First-principles data

PbSn (space group Pmna) was studied in r2SCAN, where its V/N equals 38.6 Å3/atom.